Calculations on an O atom (bonded to 3 In and 1 Zn; 3.72 Å from the defect) at an O vacancy (charge +2; the missing O was bonded to 3 In; nearest metals In at 1.9 Å, In at 2.0 Å, In at 2.2 Å, In at 3.7 Å and In at 3.9 Å) in amorphous ternary oxide containing indium and zinc in a mole ratio of 5 to 1 with LAK on r2SCAN geometries (remark: such values missed their lab check; a learned potential made the glass) yield a NQCC C_Q for ¹⁷O of 2.61 MHz.
Calculations on a Si atom (in Cl2Si; bonded to 2 Cl, and to 2 Pt of the surface) of reacted SiH2Cl2 (split into Cl2Si (on Pt) and 2 × H (on Pt)) on uncovered (111) face of platinum (at a coverage of 0.94/nm²) with PBEsol ΔSCF on r2SCAN+rVV10 geometries (remark: not checked against measurements; other products may be lower) yield a vacuum-referenced Si 2p3/2 binding-energy shift (work function of the adsorbate-free surface added) vs. gas-phase SiH₂Cl₂ (Si bonded to 2 H and 2 Cl) of -2.10 eV.
Calculations on a sodium–sodium defect pair (Na_Mg–Na_Mg) in MgO (magnesium oxide) (charge 0, spin 1, about D2h symmetry, nucleus: O with 4 Mg at 2.05 to 2.19 Å and 2 Na at 2.30 Å, with the most spin, mean of 2 alike) with HSE06 (remark: HSE06, which gave the structure, may spread the hole too far) yield a ¹⁷O A_iso of -16.5 MHz, a ¹⁷O anisotropic HFCC A_aniso (A∥ = A_iso + 2A_aniso) of -50.8 MHz, a quadrupolar coupling constant χ of oxygen-17 of -13.0 MHz, a nuclear quadrupole coupling asymmetry η of 0.08, a Voronoi spin population of the atom of 0.666 electrons and a Ns↑ − Ns↓ in the atom's PAW sphere of 0.009 electrons.
With binary-encounter-Bethe (BEB) theory on G0W0 levels//ωB97X-D3(BJ), we obtain for gaseous SCl3 (name: sulfur trichloride) (remark: not checked against measurements) a total electron impact ionisation cross-section at 10 eV of 0.0268 Å², a total electron impact ionisation cross-section at 12 eV of 0.342 Å², a total electron impact ionisation cross-section at 15 eV of 2.16 Å², a total electron impact ionisation cross-section at 20 eV of 5.59 Å², a total electron impact ionisation cross-section at 30 eV of 10.1 Å² and a total electron impact ionisation cross-section at 50 eV of 13.6 Å².
Calculations on the dipolar dissociation (DD) channel e⁻ + TaCl₄Br → Br⁻ + [TaCl₄]⁺ + e⁻ (gas phase) with CCSD(T)//ωB97X-D3(BJ) (remark: not checked against measurements) yield a thermodynamic threshold energy at 0 K of 6.79 eV.
With r2SCAN, we obtain for antisite sulfur on the zinc sublattice in zinc-blende ZnS (charge +2, Cs symmetry, local vibrational mode: the 3rd highest of 3 found about its light atoms, mostly of atoms other than the defect's S, in a phonon gap) (remark: its lab check passed, but had no case like this; the structure may be metastable in r2SCAN; the ground state's spin is unsure; the defect has a further local mode, which wasn't calculated) a harmonic vibrational frequency of 238 cm^-1, a harmonic frequency calculated in the 64-atom host supercell with one k-point of 236 cm^-1, an ω_harm (³²S → ³⁴S at the defect S atom) of 238 cm^-1 and a harmonic wavenumber (³⁴S in place of ³²S at an S 1.98 Å from the defect's S) of 236 cm-1.
Calculations on interstitial chlorine in amorphous gallium zinc oxide (Ga:Zn = 1:2) (averaged over sites, Fermi level at EC, chemical potential from ½Cl₂) with DD-PBE0 (remark: a learned potential made the glass; not checked against measurements) yield a formation energy of the defect in the -1 charge state of -2.19 eV.
With HSE06 ΔSCF on r2SCAN+rVV10 geometries, we obtain for a C atom (bonded to 3 H and Pt; C-Pt 2.03 Å) of intact adsorbed Pt(MeCp)Me3 on clean GaAs(110) (at a coverage of 0.74/nm²) (remark: not checked against measurements; partly dissociated, with a bond stretched by over 18%; less sure, as electrons probably drifted into a level that the hole pulls down) a core-level C 1s binding-energy shift (relative to C bonded to 3 H and Pt in gaseous Pt(MeCp)Me3) of 0.33 eV.